DFT results

When the gas-phase reaction Hf(NMe2)3(NiPr2) → Hf(NHiPr)(NMe2)3 + propene is calculated with ωB97M(2)//PBE0-D3(BJ) (remark: not checked against measurements), the reaction enthalpy at 298 K is 76.7 kJ/mol.

When the reaction Mo(PhEt)2 → C16H19Mo* + H* (by C-H scission; Mo(PhEt)2 = bis(ethylbenzene)molybdenum) at a full inhibitor layer of 3-hexyne (bound by hexyne → C6H9* + ½ H2; 3.3 per nm²) on Mo (110), bare (lateral cell area 1.54 nm², under 10 Pa of gas) is calculated with transition-state theory on rev-vdW-DF2//r2SCAN+rVV10 (remark: not checked against measurements; a structure isn't fully relaxed; with estimated vibrations), the log10 of the reaction probability per collision (250 °C) is -18.2.